crystal, symmetry, system, theory, remark, result
Ba₂Ga₃Si, "Fmmm, No. 69", "neutral Ga vacancy defect (site 1 of 2), 24-site supercell", DFT-r2SCAN, -, mean radial shift ⟨Δr⟩ of the defect's first neighbours (negative if inward) 0.129 angstrom; largest atomic shift in the host crystal 0.138 angstrom
YAg₂Al, "Fm3̄m, No. 225", -, DFT-r2SCAN, -, calculated bandgap 0.00 eV
ordered YSc₂.₅In₀.₅N₄, "R3m, No. 160", "neutral N vacancy defect (site 6 of 8), 48-atom supercell, referenced to the pure elements", DFT-PBEsol, doubtful, energy of formation 1.71 eV
SrNbIr (100) surface, "P4/nmm, No. 129", 6.8 Å thick film, MS-PBEl, -, mean density of states in a window of roughly ±0.2 eV centred on EF 1.381 states/eV per atom
AuAg₄In (100) surface, "Cmmm, No. 65", 8.2 Å thick film, DFT (LDA), doubtful: it includes the strain energy of another functional's geometry, surface energy γ 1.24 J/m^2
CoVO₄, "C2/m, No. 12", "Ti at the vanadium position, 1 out of 6", r2SCAN+rVV10, doubtful: it includes the strain energy of another functional's geometry, substitution energy -0.48 eV
rock-salt YSe (001) surface, -, 14.2 Å thick film, DFT (LDA), -, mean density of states in a window of roughly ±0.2 eV centred on EF 0.435 states/eV per atom
Mo₄C₃Si, "Pmm2, No. 25", "B at the C position (site 2 of 3), 8.33% B doping", r2SCAN+SOC, -, mean density of states in a window of roughly ±0.4 eV centred on EF 0.383 states/eV per atom